Simulation summary

[DFT-PBEsol] MgCu2In (space group P4/mmm): elastic constant C13 = 82.80 GPa, elastic constant C33 = 104.5 GPa, elastic constant C44 = 55.60 GPa, Drude plasma energy (mean over directions) = 7.914 eV, Drude plasma energy (in the basal plane) = 7.564 eV, Drude plasma energy (along c) = 8.572 eV
[DFT-PBEsol] scandium oxysulphide (space group P-3m1): elastic constant C13 = 97.21 GPa, elastic constant C33 = 247.5 GPa, elastic constant C44 = 96.26 GPa, Poisson's ratio (Hill average) = 0.274, longitudinal speed of sound in a polycrystal = 8.103 km/s, transverse speed of sound in a polycrystal = 4.518 km/s